Computed values

Ti₂CrAl₂CuS₈ [Cm]
functional: r2SCAN+U and HSE06
maximum polar-mode LO frequency ω_LO: 456 cm-1

SnCuTb₃S₇ [P6₃]
functional: r²SCAN
maximum polar-mode LO frequency ω_LO: 397 cm-1

NiLaB₃O₇ [Cmme]
functional: r2SCAN+U and HSE06
maximum polar-mode LO frequency ω_LO: 1349 cm-1

MoCrO₄ [I4₁md]
functional: r2SCAN+U and HSE06
maximum polar-mode LO frequency ω_LO: 787 cm-1